Calculated properties

Compound	Case	Functional	Remark	E_sol (from rock-salt SrO, releasing m-HfO2) [eV per Sr]
unsupported 6-cation-layer Hf0.5Zr0.5O2 (-111) slab cleaved from the monoclinic P21/c phase	Hf and Zr in alternate planes, with 2 H2O taken up on each face, doped with 1 Sr for Hf and 1 O vacancy per 44 Å² cell, dopants in the second cation layer at the face with the higher vacuum level before doping	one-shot HSE06 on r2SCAN+rVV10 orbitals and geometries	not checked against measurements	1.387